At the r²SCAN level, tetragonal ZrPtPdZn (space group I-4m2) shows a density of states within about 0.2 eV of the Fermi energy of 0.345 states/eV per atom, an average vF of 2.920 10⁵ m/s, a polarization-averaged intraband plasma energy of 2.389 eV, an intraband plasma frequency ωp (E ∥ ab) of 2.764 eV, a directionally averaged resistivity–mean free path product of 37.03 10⁻¹⁶ Ω m² and an in-plane ρλ product of 29.36 10⁻¹⁶ Ω m².

According to DFT-LDA, orthorhombic CuZnSb (space group Cmcm) (remark: doubtful) has a density of states within about 0.2 eV of the Fermi energy of 0.282 states/eV per atom.

According to HISS, PtAg3 (space group P4/mmm) has a density of states within about 0.2 eV of the Fermi energy of 0.270 states/eV per atom and an average vF of 11.57 10⁵ m/s.

At the AM05+U level, monoclinic Ba2ScZrO6 (space group C2/m) (lattice fixed to that of Ba2YZrO6) shows a density of states within about 0.2 eV of the Fermi energy of 0.713 states/eV per atom.

At the HSE level, trigonal InAl2BSb4 (space group P3m1) shows a density of states within about 0.2 eV of the Fermi energy of 0.039 states/eV per atom.

At the HSE level, orthorhombic Ir2PtNi (space group Pmmm) (remark: doubtful: the average over energy may be far from the value at the Fermi level itself, and can even change the other way) shows a density of states within about 0.2 eV of the Fermi energy of 0.581 states/eV per atom.

According to WC, Mn2CoAl3 (space group P4/mmm) has a density of states within about 0.2 eV of the Fermi energy of 0.447 states/eV per atom, an electron spin polarization in an energy window around EF of -24.24 % and a largest on-site spin moment of 2.324 μ_B.

At the r²SCAN level, rhombohedral SrNiBr6 (space group R-3m) (lattice fixed to that of RaNiBr6) shows a density of states within about 0.2 eV of the Fermi energy of 0.331 states/eV per atom.

At the r²SCAN level, tetragonal Ti4VC4 (space group I4/m) shows a density of states within about 0.2 eV of the Fermi energy of 0.554 states/eV per atom.

According to r²SCAN+SOC, Sc2Pd2CuAu (space group Amm2) (on the lattice of Sc2Pd2AgAu) has a density of states within about 0.2 eV of the Fermi energy of 0.568 states/eV per atom.

At the GGA-PBEsol level, monoclinic ZrVC (space group C2/m) shows a density of states within about 0.2 eV of the Fermi energy of 0.727 states/eV per atom, a G_Hill of 67.31 GPa, a modulus of elasticity (Hill average) of 177.7 GPa, a polarization-averaged intraband plasma energy of 3.269 eV, a directionally averaged resistivity–mean free path product of 12.88 10⁻¹⁶ Ω m² and a Poisson's ratio νH in the Hill approximation of 0.320.

According to r²SCAN+rVV10, rhombohedral Ir4Ni (space group R-3m) has a density of states within about 0.2 eV of the Fermi energy of 1.082 states/eV per atom.

According to SG4, MoPt3 (space group Pmmm) has a density of states within about 0.2 eV of the Fermi energy of 0.713 states/eV per atom and an average vF of 5.348 10⁵ m/s.

At the r²SCAN+SOC level, monoclinic CoSi (space group P2_1/c) shows a density of states within about 0.2 eV of the Fermi energy of 0.141 states/eV per atom.

At the optB88-vdW level, tetragonal HfRu2B2 (space group I4/mmm) (external pressure of 12 GPa) shows a density of states within about 0.2 eV of the Fermi energy of 0.574 states/eV per atom.

According to HISS, tetragonal YZrIn (space group I4mm) has a density of states within about 0.2 eV of the Fermi energy of 0.542 states/eV per atom and an average vF of 4.870 10⁵ m/s.

According to WC, hexagonal ScTe (space group P-6m2) has a density of states within about 0.2 eV of the Fermi energy of 1.394 states/eV per atom and an average vF of 2.460 10⁵ m/s.

According to HSE, tetragonal MgSc2Ir (space group P4/mmm) has a density of states within about 0.2 eV of the Fermi energy of 0.366 states/eV per atom.

According to TPSS, trigonal NiCuSb2 (space group P-3m1) ((11-20) in-plane biaxial strain of +2%) has a density of states within about 0.2 eV of the Fermi energy of 0.380 states/eV per atom and an average vF of 7.337 10⁵ m/s.

According to r²SCAN+rVV10, tetragonal PtNiSi (space group P4/nmm) has a density of states within about 0.2 eV of the Fermi energy of 0.104 states/eV per atom.

At the r²SCAN level, monoclinic Rh3PdGa2 (space group P2/m) shows a density of states within about 0.2 eV of the Fermi energy of 0.635 states/eV per atom.

According to r²SCAN+SOC, tetragonal Ta3Ga (space group P4/mmm) has a density of states within about 0.2 eV of the Fermi energy of 0.529 states/eV per atom.

According to r²SCAN+SOC, tetragonal Ca4La4IrRu (space group I4/mmm) (+1% biaxial strain parallel to (001), zero out-of-plane strain) has a density of states within about 0.2 eV of the Fermi energy of 0.791 states/eV per atom.

At the GGA-PBEsol level, hexagonal PtZn2Ge (space group P6_3/mmc) shows a density of states within about 0.2 eV of the Fermi energy of 0.168 states/eV per atom, a G_Hill of 29.83 GPa, a modulus of elasticity (Hill average) of 83.23 GPa, an elastic modulus C11 of 198.0 GPa, an elastic modulus C12 of 166.8 GPa and an elastic modulus C13 of 54.42 GPa.